r²SCAN+rVV10 predicts that orthorhombic perovskite BaTiO3(010)/Mg2Ge(111) has a work per unit area to separate the interface into two free surfaces of 0.993 J m-2, a shortest film–substrate distance of 1.93 angstrom and an interface dipole potential step ΔV of 0.351 eV. r²SCAN+rVV10 gives LaS(100)/LaSe(100), fit 2 a work per unit area to separate the interface into two free surfaces of 0.725 J m-2, a shortest film–substrate distance of 3.00 angstrom and a contact potential difference Φ(LaS) − Φ(LaSe) of -0.239 eV. r²SCAN+rVV10 gives Fm-3m SrF2(111) on Fddd RuGa2(001) a work per unit area to separate the interface into two free surfaces of 0.438 J m-2, a shortest film–substrate distance of 2.54 angstrom and an interface dipole potential step ΔV of -0.899 eV. r²SCAN+rVV10 predicts that Fm-3m Rh(100) on Cmcm ZrSi2(010) has a work per unit area to separate the interface into two free surfaces of 6.36 J m-2, a shortest film–substrate distance of 2.38 angstrom and a contact potential difference Φ(Rh) − Φ(ZrSi2) of -0.247 eV. r²SCAN+rVV10 predicts that Ru(10-10)/MgO(100) (remark: this method failed a lab check: work of separation) has a work per unit area to separate the interface into two free surfaces of 1.10 J m-2. r²SCAN+rVV10 gives WSe2(0001)/Tm2O2S(0001), fit 2 a work per unit area to separate the interface into two free surfaces of 0.365 J m-2, a shortest film–substrate distance of 3.10 angstrom and an interface dipole potential step ΔV of -0.0405 eV. r²SCAN+rVV10 predicts that LiI(100)/KDyS2(10-14) has a work per unit area to separate the interface into two free surfaces of 0.600 J m-2, a shortest film–substrate distance of 2.43 angstrom and an interface dipole potential step ΔV of 0.588 eV. r²SCAN+rVV10 gives Mo(111)/CoSi2(111) a work per unit area to separate the interface into two free surfaces of 3.97 J m-2, a shortest film–substrate distance of 2.33 angstrom and a contact potential difference Φ(Mo) − Φ(CoSi2) of -1.22 eV. r²SCAN+rVV10 predicts that bilayer ZrNBr (space group 59) has an energy per unit area required to separate the layers of 0.223 J m-2, a tangential stiffness of 15.8 GPa/nm and a vertical distance between the layers' facing surface atoms of 2.77 angstrom. r²SCAN+rVV10 gives Ru(0001) deposited on TiN(001) a reversible work per unit area to separate the interface into two free surfaces of 2.82 J m-2, a min(W_sep, 2γ_metal) of 2.82 J m-2, a Young's contact angle of 97.6 degrees and an interfacial separation of 2.16 angstrom. r²SCAN+rVV10 gives NaCl(100)/ZnSnAs2(100) a work per unit area to separate the interface into two free surfaces of 0.125 J m-2, a shortest film–substrate distance of 3.27 angstrom and an interface dipole potential step ΔV of 0.0249 eV. r²SCAN+rVV10 predicts that P63mc CdBr2(0001) [4H polytype] on P-3m1 TiS2(0001) has a work per unit area to separate the interface into two free surfaces of 0.222 J m-2, a shortest film–substrate distance of 3.46 angstrom and an interface dipole potential step ΔV of -0.154 eV. r²SCAN+rVV10 predicts that t-ZrO2(001)/Gd2Ti2O7(100) has a work per unit area to separate the interface into two free surfaces of 1.98 J m-2, a shortest film–substrate distance of 1.97 angstrom and an interface dipole potential step ΔV of 0.579 eV. r²SCAN+rVV10 gives SnO(001)/BaWO4(001) a work per unit area to separate the interface into two free surfaces of 0.407 J m-2, a shortest film–substrate distance of 3.18 angstrom and an interface dipole potential step ΔV of 0.118 eV. r²SCAN+rVV10 predicts that Fd-3m TiW(100) [bcc (100)] on R-3m CdCl2(0001), fit 2 (remark: this method failed a lab check: work of separation) has a work per unit area to separate the interface into two free surfaces of 1.09 J m-2. r²SCAN+rVV10 gives RbF(100)/ZnSe(100) a work per unit area to separate the interface into two free surfaces of 0.566 J m-2, a shortest film–substrate distance of 2.03 angstrom and an interface dipole potential step ΔV of -2.64 eV. r²SCAN+rVV10 gives MgI2(0001)/Bi2GeTe4(0001) a work per unit area to separate the interface into two free surfaces of 0.222 J m-2, a shortest film–substrate distance of 4.19 angstrom and an interface dipole potential step ΔV of -0.172 eV. r²SCAN+rVV10 gives P21/m MoTe2(001) on P63mc AlN(11-20), fit 3 (remark: this method failed a lab check: work of separation) a work per unit area to separate the interface into two free surfaces of 0.356 J m-2. r²SCAN+rVV10 predicts that ThGe(100)/TiAl(001) has a work per unit area to separate the interface into two free surfaces of 2.89 J m-2, a shortest film–substrate distance of 2.62 angstrom and a contact potential difference Φ(ThGe) − Φ(TiAl) of -0.932 eV. r²SCAN+rVV10 predicts that KMgF3(100)/t-HfO2(001) has a work per unit area to separate the interface into two free surfaces of 0.989 J m-2, a shortest film–substrate distance of 1.91 angstrom and an interface dipole potential step ΔV of -1.55 eV. r²SCAN+rVV10 gives Au(100)/SnF3(100) (remark: this method failed a lab check: work of separation) a work per unit area to separate the interface into two free surfaces of 0.344 J m-2. r²SCAN+rVV10 predicts that Mo2N(001)/Zn2SnO4(001) [spinel (100)] (remark: this method failed a lab check: work of separation) has a work per unit area to separate the interface into two free surfaces of 2.82 J m-2. r²SCAN+rVV10 predicts that TiSi(001)/MnPt(110) has a work per unit area to separate the interface into two free surfaces of 3.12 J m-2, a shortest film–substrate distance of 2.31 angstrom and a contact potential difference Φ(TiSi) − Φ(MnPt) of -0.560 eV. r²SCAN+rVV10 gives In(110)/SrN2O6(100) (remark: this method failed a lab check: work of separation) a work per unit area to separate the interface into two free surfaces of 0.200 J m-2.